Pd₃Se₂ (space group R32), (0001) surface plane, 10.4 Å film; PBEsol; N(E) within ~0.2 eV of EF: 0.728 states/eV per atom
Ag₃Zn₃In (space group P6₃/m), (0001) surface plane, 4.6 Å film; HSE12s (remark: doubtful: it includes the strain energy of another functional's geometry); surface energy per unit area: 0.6 J m-2